Simulation summary

compound & space group & theory & permittivity at 633 nm (ε1) & permittivity at 633 nm (ε2) \\
\hline
NbNi5Zn4 & P4/mmm, no. 123 & r²SCAN & -8.5 & 18 \\
Hf6RhRu5 & Immm, no. 71 & r²SCAN & 3.2 & 19 \\
Au10CaZn2 & Fmmm, no. 69 & r²SCAN & -16 & 11 \\
NiScSi2Ti & C2/m, no. 12 & r²SCAN & 4.9 & 20 \\
BaNiP2Ru & I-4m2, no. 119 & r²SCAN & 0.23 & 12 \\
Ga3RhY2 & P6_3/mmc, no. 194 & r²SCAN & 6.1 & 23 \\
AgAlCuMg & F-43m, no. 216 & r²SCAN & 6.0 & 33 \\
Hf6ZnBi2 & P-62m & r²SCAN & 5.1 & 23 \\
InS2Te & R-3m, no. 166 & r2SCAN+rVV10 & 6.3 & 3.1 \\
CuInNiRh & F-43m, no. 216 & r²SCAN & -3.7 & 18 \\
Be2Gd2GeSi & P-6m2, no. 187 & r²SCAN & 6.7 & 18 \\
La2PdRh & Amm2, no. 38 & r²SCAN & 1.6 & 23 \\